formula, space group, system, theory, remark, result
interstitial H in a-InGaZnO4 at a reduced density of 5.24 g/cm³, -, realization no. 1 of the 168-atom cell, HSE06 (relaxed in HSE06) + transition-state theory with r2SCAN prefactors, "a learned potential made the glass; the activation energy is too high, to judge by measurements", "log10 of the defect's diffusivity in cm²/s (at 100 °C, Fermi level at the conduction band minimum, with trapping at charge -1) -20.0; log10 of the defect's diffusivity in cm²/s (at 200 °C, Fermi level at the conduction band minimum, with trapping at charge -1) -15.9; log10 of the defect's diffusivity in cm²/s (at 300 °C, Fermi level at the conduction band minimum, with trapping at charge -1) -13.2; log10 of the defect's diffusivity in cm²/s (at 400 °C, Fermi level at the conduction band minimum, with trapping at charge -1) -11.3"
4H-SiC, No. 186, "point defect Si_i, 4H polytype, charge +3, spin 1/2, about C3v symmetry, nucleus: C with 4 Si at 1.82 to 1.90 Å, 4.1 Å from the atom with the most spin, mean of 3 alike", DFT-HSE06, this charge is never the stable one, isotropic ¹³C hyperfine coupling a 25.2 MHz; axial ¹³C hyperfine coupling b (A∥ = a + 2b) 2.40 MHz; net spin on the atom (in its Voronoi cell) 0.024 electrons; net s spin on the atom (in its PAW sphere) 0.004 electrons; net p spin on the atom (in its PAW sphere) 0.013 electrons
"otherwise clean Si(001)-2×1, strained by −3.0% in its plane", -, "reaction H* + H* → H2(g) (recombinative desorption) at the two atoms of one dimer (Si-H and Si-H), 2.22 nm² cell", transition-state theory on RPBE//r2SCAN+rVV10, r2SCAN+rVV10 missed its lab check on barriers, log10 of the rate constant of crossing the barrier in s⁻¹ (400 °C) -3.2; log10 of the rate constant of crossing the barrier in s⁻¹ (600 °C) 0.6; log10 of the rate constant of crossing the barrier in s⁻¹ (800 °C) 3.0; log10 of the rate constant of crossing the barrier in s⁻¹ (1000 °C) 4.7
HF-induced Si–O bond scission in Si(CH3)2F–OSiH3 (low-k OSG cluster model) in water, -, "plus 3 explicit H2O, etchant conc. 1 M, proceeding associatively", ωB97M-V/C-PCM//B3LYP-D4, this method missed its lab check, "Gibbs energy barrier at 25 °C (largest rise from the reactants or any minimum reached first) 78.2 kJ/mol; log10 of the Eyring rate per bond in s⁻¹ (25 °C, 1 mol/L of etchant) -0.9"
gaseous ZrCp(NMe2)⁻, -, "quartet, anion of: (cyclopentadienyl)(dimethylamido)zirconium", r2SCAN-D4//ωB97X-D3(BJ), a ground state's spin is unsure, electronic energy of the doublet relative to the quartet 0.05 eV
beta-Si3N4, -, "P_Si–H_i pair, charge -2, atom: Si with 4 N at 1.74 to 1.81 Å and 1 P at 2.23 Å, 2.2 Å from the defect", r2SCAN ΔSCF, such values missed their lab check; the frozen core may make Si's shifts 10 to 20% too large, core-level Si 2p binding-energy shift (relative to the perfect crystal) -1.78 eV; initial-state part of the Si 2p shift (relative to the perfect crystal) -1.47 eV; final-state (screening) part of the Si 2p shift (relative to the perfect crystal) -0.31 eV
polar orthorhombic (Pca21) HfO2 with Mn on 6.25% of the cation sites and compensating vacancies on 3.12% of the O sites, -, "fully relaxed, one Hf30Mn2O62 SQS, uniform shift-across (SA) switching path through Pbcm, O passing through the cation planes", r2SCAN+rVV10, -, volume per cation site (at the transition state) 32.57 Å³; computed band gap (at the transition state) 2.30 eV
reaction Ru(tmm)(CO)3* + O* → Ru(tmm)(CO)2* + CO2* on Ru(0001), -, tmm: trimethylenemethane, rev-vdW-DF2, this method puts whole depositions too far uphill, reaction energy (each species adsorbed separately) 0.60 eV
"hydroxylated α-cristobalite SiO2(101) (single silanols, 4.9 OH/nm²)", -, "N atom (in NH2; bonded to 2 H, and to O of the surface; accepting an H bond from O, donating an H bond to O) of reacted NH (turned into NH2 (with H from the slab, on O)), θ = 0.61 nm⁻²", HSE06 ΔSCF on r2SCAN+rVV10 geometries, not checked against measurements; other products may be lower, core-level N 1s binding-energy shift (relative to N bonded to 3 H in gaseous NH3) 1.42 eV
Cu, Fm-3m, "Ag-H pair (Ag on Cu's site and interstitial H), 108-site supercell, 3.12 Å apart, sharing 3 host neighbours, H beside 6 Cu", PBEsol on rescaled r2SCAN geometries, not checked against measurements, binding energy (positive if they attract) 0.014 eV
Σ = 19 (331)[1-10] symmetrical tilt GB in fcc Ag, -, -, RPBE, not checked against measurements, work of separation 0.91 J/m²
adsorbed atomic silicon on Si-terminated NbSi2(10-12), -, 1.53 nm² of surface per periodic cell, rev-vdW-DF2, at best metastable in rev-vdW-DF2, work function (15.6 per nm²) 4.73 eV; mean Bader charge per adsorbate (15.6 per nm²) -0.04 e
organosilica glass (SiCOH) with Si:CH3 = 3:2 (model composition Si27C18O45H54), -, "reaction Si-CH3 + H2 → Si-H + CH4 of one molecule with one Si-CH3 bond, attack on Si bonded to 3 O and 1 C, cleaving one typical 1.84 Å bond to C that carries 3 H and 1 Si, at 110°, 110° and 111° to that bond", transition-state theory on r2SCAN+rVV10, not checked against measurements; the glass is a bond-switching model; other bonds change too; may be several orders of magnitude too high; no tunnelling or back reaction, "log10 of the rate constant in s⁻¹ (once the molecule is beside the bond, 25 °C) -43.2; log10 of the rate per bond in s⁻¹ (in equilibrium with the gas at 1 bar, 25 °C) -44.5"
two-dimensional SnTe monolayer with the SnS-type lattice, -, "subjected to -1% biaxial strain, after structural optimization of a polar input geometry", DFT-r2SCAN, not checked against measurements, valence band maximum relative to the vacuum above -4.131 eV; conduction band minimum relative to the vacuum above -3.288 eV
Mo(HCl)N bound to the (001) face of β-Mo2N terminated by both molybdenum and nitrogen, -, -, r2SCAN+rVV10//rev-vdW-DF2, "the same calculation in rev-vdW-DF2 missed its lab check; some starts fell apart, so it may be short-lived", "formation energy (against Mo(s), HCl(g), NH3(g) and H2(g)) 0.66 eV"
a-HfO2 (6.7 OH/nm²), -, "reaction Hf(NMe2)4 → HfC8H24N4(H)* (in which the surface's O-H bond parts, with what it took from the surface in brackets; Hf(NMe2)4 = tetrakis(dimethylamido)hafnium) at a full inhibitor layer of 1,3-dimethylimidazol-2-ylidene (bound by IMe + H* → C5H9N2*; 0.8 per nm²), cell footprint 1.19 nm²", optB88-vdW//r2SCAN+rVV10, not checked against measurements; one patch of a glass that a learned potential made; other bonds change too, reaction energy (from the separated reactants to the adsorbed products) -2.54 eV
gas-phase dissociative ionization e⁻ + SiMe(OH) → Si(OH)⁺ + CH3 + 2 e⁻, -, -, B2GP-PLYP-D3(BJ)//ωB97X-D3(BJ), not checked against measurements, thermochemical threshold energy at 0 K 9.66 eV
In-Zn-O in the amorphous phase (In:Zn at. ratio 1:3), -, "Zn atom (bonded to 4 O; 3.98 Å from the defect) at interstitial H (charge -1; as H on metal; nearest metals Zn at 1.7 Å, Zn at 1.8 Å, Zn at 2.5 Å, Zn at 2.6 Å and Zn at 3.0 Å)", LAK on r2SCAN geometries, such values missed their lab check; a learned potential made the glass; usually not the lowest form at this charge; includes a lasting rearrangement of the glass, quadrupole coupling C_Q of ⁶⁷Zn -26.0 MHz
bare (111)-oriented gold surface, -, "ordered monolayer of the alkyne C20H38 (R-C≡CH → RCC* + ½ H2, R = octadecyl), 2-molecule cell, 5.49 molecules/nm²", optB88-vdW on rev-vdW-DF2 geometries, not checked against measurements; noisy by about 0.05 eV; without the herringbone reconstruction, work function of the uncoated surface 5.49 eV
elementary step CH2C(O)CHC(CH2)O* → CH2CCHC(CH2)O* + O* on the Si-terminated (011) surface of PtSi (axes b < a < c), -, -, rev-vdW-DF2, "this method missed its lab check; the barrier may be too low, as DFT didn't follow the whole path", activation barrier from the adsorbed reactant 1.60 eV
gaseous Ti(NH3), -, name: amminetitanium, CCSD(T)//ωB97X-D3(BJ), not checked against measurements, vertical ionization energy 5.47 eV; adiabatic ionization energy 5.46 eV
gaseous GaHFCl⁺, -, "doublet, cation of: chlorofluorohydridogallium", ωB97X-D3(BJ), -, Hirshfeld charge on the Ga atom 0.83 e; Hirshfeld charge on the H atom 0.02 e; Hirshfeld charge on the F atom -0.22 e; Hirshfeld charge on the Cl atom 0.37 e; Hirshfeld spin population on the Ga atom 0.02; Hirshfeld spin population on the H atom 0.00
wurtzite Al0.67Sc0.33N doped with Be on 12.5% of cation sites and charge-compensated by vacancies on 4.17% of the N sites, -, "no applied stress, one SQS realization with cell contents Al26Sc16Be6N46, uniformly poled (one domain)", DFT-PBEsol, the same calculation in r2SCAN+rVV10 missed its lab check, "piezoelectric constant d33 40.4 pm/V; piezoelectric constant d31 -13.7 pm/V; piezoelectric constant d15 -1.7 pm/V; piezoelectric constant d33,f of a clamped film (along c) 19.43 pm/V"
ruthenium on Al sites in the RuAl(110) / Ti-terminated TiN(111) coincidence interface, -, "interface area per antisite atom 1.64 nm², commensurate at 13:21 surface cells, 11.3° twist, TiN strains 1.7% / -1.2%", DFT-PBEsol, "the same calculation in r2SCAN missed its lab check; an idealized interface, with no sites tried inside the TiN; the conductor would break within itself first", Rice-Wang change in the work of separation per antisite atom (negative if embrittling) (antisite atom on the RuAl fracture surface) 0.59 eV